Q: What does r2SCAN meta-GGA give for the (31-1) surface of Pt5Si2 [C2/c]?
A: The surface formation energy is 1.60 J/m².

Task: estimate the VASP (PBEsol with hybrid band edges) result for MoTe2, doped with 10^18.5 cm⁻³ Nb, grown at 475 °C with anion share 0.6.
Answer: log10 of the hole concentration in cm⁻³ 18.11, log₁₀ of the solubility C_sol in cm⁻³ 20.41 and solute supersaturation Δμ -0.555 eV